Computed values

## K3Ce3PuS8 (R-3m, no. 166)
r2SCAN+rVV10 results
magnetic moment at the Ce site: 0.81 μB
magnetic moment at the Pu site: 4.46 μB

## K2PtCl6-type Rb2MoBr6
r2SCAN+U+rVV10 results
magnetic moment at the Mo site: 1.61 μB